{"formula": "CsBaHgBi", "sg": "F-43m, #216", "xc": "PET-MAD-S 1.6 (machine-learned potential)", "lowest ω_opt(Γ) (< 0 if imaginary) [cm⁻¹]": 29.75}
{"formula": "PdCu2Te6", "sg": "P-31m, #162", "case": "+1.5% biaxial strain in the (0001) plane", "xc": "MACE-MPA-0 (machine-learned potential)", "E(ε) − E(0) [meV/atom]": 2.947, "mean biaxial stress (tension positive) [GPa]": 1.280}
{"formula": "CaMgSn2O6", "sg": "Pmn2_1, #31", "xc": "mBJ", "remark": "doubtful", "hole effective mass m_h* harmonically averaged over directions [mₑ]": 2.646}
{"formula": "Ni6Al5Si", "sg": "Cmmm, #65", "xc": "TM", "D(E) averaged from about 0.4 eV below to about 0.4 eV above E_F [states/eV per atom]": 0.396}
{"formula": "HfSSe", "case": "two-dimensional (2D) nanosheet", "xc": "DFT-r2SCAN", "remark": "doubtful", "ionization energy [eV]": 6.85}
{"formula": "Cu4In2Sn", "sg": "R-3m, #166", "case": "at 3 GPa", "xc": "DFT-r2SCAN", "length of lattice vector a [Å]": 3.141, "length of lattice vector c [Å]": 41.25, "calculated density [g cm⁻³]": 8.519, "mean nearest-neighbour distance [Å]": 2.632, "shortest Cu–neighbor distance in the first coordination shell [Å]": 2.428, "maximum distance from Cu to its first-shell neighbors [Å]": 2.725}
{"formula": "Ge3Si5", "sg": "Pmm2", "xc": "r2SCAN+rVV10", "remark": "doubtful: it includes the strain energy of another functional's geometry", "E_f [eV atom⁻¹]": 0.01}
{"formula": "V2CrRh5", "sg": "Amm2, #38", "case": "Amm2 order with 100% unlike pairs", "xc": "DFT-PBEsol", "remark": "not the ground state", "D(E) averaged from about 0.4 eV below to about 0.4 eV above E_F [states/eV per atom]": 0.946, "spin polarization around the Fermi energy [%]": -4.17, "largest local magnetic moment (spin contribution) [μ_B]": 1.696}
{"formula": "Ir3Si", "sg": "I4/mcm", "case": "+4.5% biaxial strain in the (001) plane, other dimensions held", "xc": "DFT-PBEsol", "D(E) averaged from about 0.2 eV below to about 0.2 eV above E_F [states/eV per atom]": 0.806, "E(ε) − E(0) [meV/atom]": 107.8, "mean biaxial stress (tension positive) [GPa]": 24.70}
{"formula": "YGaI2Cl2", "sg": "P-1", "case": "+1% biaxial strain in the (001) plane", "xc": "DFT-r2SCAN", "calculated E_g^dir [eV]": 2.042}
{"formula": "Ag2BiAsSe4", "sg": "Imma", "case": "at 1 GPa", "xc": "DFT-r2SCAN", "cell volume per atom [Å3/atom]": 22.9}
{"formula": "IrPd2NiSi4", "sg": "Pm, #6", "xc": "AM05", "D(E) averaged from about 0.2 eV below to about 0.2 eV above E_F [states/eV per atom]": 0.245}
{"formula": "Bi3RuTi2O9", "sg": "P-3m1, #164", "xc": "DFT-PBEsol", "lowest ω_opt(Γ) (< 0 if imaginary) [cm⁻¹]": -136.2}
{"formula": "Mn3CoRuGe3", "sg": "P6_322, #182", "xc": "MS-B86bl", "magnetic moment per atom [μB/atom]": 1.29}
{"formula": "CdZrO3", "sg": "Pnma, #62", "xc": "optB88-vdW", "calculated E_g [eV]": 2.69}
{"formula": "OsAlO4", "sg": "P21/c", "xc": "DFT-r2SCAN", "magnetic moment per atom [μB/atom]": 0.17}
{"formula": "KLiTlSb", "sg": "R3m, #160", "xc": "DFT-HSE06", "cell volume per atom [Å3/atom]": 32.9}
{"formula": "CaLa2O4", "sg": "Fd-3m", "xc": "SevenNet-0 (machine-learned potential)", "longitudinal sound speed in the polycrystalline material [km/s]": 5.319, "polycrystalline shear wave velocity [km/s]": 2.617, "Debye temperature from elastic constants [K]": 328.9}
{"formula": "In4Al2N5P", "sg": "P3m1, #156", "xc": "TPSS", "D(E) averaged from about 0.4 eV below to about 0.4 eV above E_F [states/eV per atom]": 0.083}
{"formula": "Y2AuMg", "sg": "Fm-3m, #225", "case": "+1% biaxial strain in the (111) plane", "xc": "DFT-HSE06", "D(E) averaged from about 0.2 eV below to about 0.2 eV above E_F [states/eV per atom]": 0.572, "average electron speed at the Fermi level [10⁵ m/s]": 5.547}
{"formula": "NbTa2Fe3", "sg": "P4/mmm, #123", "xc": "PBEsol+DMFT", "largest long-lived d-shell local moment in the paramagnetic state [μ_B]": 0.898, "largest unscreened (instantaneous) d-shell local moment [μ_B]": 1.876, "quasiparticle mass enhancement factor m*/m_b": 2.240}
{"formula": "Au2HgSiSe3Te", "sg": "Cm", "xc": "DFT-r2SCAN", "remark": "doubtful: it includes the strain energy of another functional's geometry", "E_f [eV atom⁻¹]": -0.15}
{"formula": "Hf2Ni2AlAs", "sg": "I-42d, #122", "case": "+2% uniaxial strain along [001], other dimensions held", "xc": "evGW@r2SCAN", "calculated E_g [eV]": 1.06}
{"formula": "MnCu4S5", "sg": "I-4, #82", "xc": "MACE-MPA-0 (machine-learned potential)", "K_0 [GPa]": 71}
{"formula": "La2STeH2", "sg": "P-3m1", "case": "+2% uniaxial strain along [1-100]", "xc": "DD-RSH-CAM", "calculated E_g^dir [eV]": 2.575}
{"formula": "TaRuFe2", "sg": "P4/mmm, #123", "xc": "DFT (LDA)", "remark": "doubtful", "cell volume per atom [Å3/atom]": 12.4}
{"formula": "Hf3ZrS2Se6", "sg": "P3m1, #156", "xc": "MACE-MPA-0+D3(BJ) (machine-learned potential)", "remark": "without LO-TO splitting", "maximum zone-center phonon frequency (no LO-TO splitting) [cm⁻¹]": 305}
{"formula": "MoReS2Te2", "sg": "Imm2", "xc": "rev-vdW-DF2", "D(E) averaged from about 0.4 eV below to about 0.4 eV above E_F [states/eV per atom]": 0.430}
{"formula": "moganite (SiO2)", "case": "-1.6% biaxial strain in the (010) plane", "xc": "DFT-PBEsol", "E(ε) − E(0) [meV/atom]": 2.243, "mean biaxial stress (tension positive) [GPa]": -1.283}
{"formula": "Li4Zn3", "sg": "I4/mmm, #139", "xc": "DFT-HSE06", "D(E) averaged from about 0.2 eV below to about 0.2 eV above E_F [states/eV per atom]": 0.267}
{"formula": "Fe3Pt2Pd3", "sg": "P-4m2, #115", "case": "+4.5% biaxial strain in the (001) plane", "xc": "DFT-PBEsol", "length of lattice vector a [Å]": 3.963, "length of lattice vector c [Å]": 7.176, "calculated density [g cm⁻³]": 12.92, "mean nearest-neighbour distance [Å]": 2.657, "shortest Pd–neighbor distance in the first coordination shell [Å]": 2.641, "maximum distance from Pd to its first-shell neighbors [Å]": 2.802}
{"formula": "In2GaBSb4", "sg": "I-42m, #121", "xc": "r2SCAN+SOC", "E_f [eV atom⁻¹]": 0.02}